DFT results

Sb1 Te1 Th2 [Fm-3m, #225] | r2SCAN meta-GGA | volume: 29 Å³ per atom
CuSiS [P-3m1] | r2SCAN meta-GGA | volume: 18 Å³ per atom
Hf1 I6 Li2 [R3, #146] | HSE06 hybrid DFT | computed band gap: 3.0 eV
Ca2 Mn1 O6 Re1 [R3, #146] | r2SCAN meta-GGA | formation energy: -2.5 eV per atom